Si₂GeC (No. 115); GFN1-xTB (tight binding) (remark: doubtful: the cell and its end members may not have kept one structure); energy of mixing ΔE_mix (reference states: SiGe and SiC, both in space group F4̄3m) 196.2 meV per atom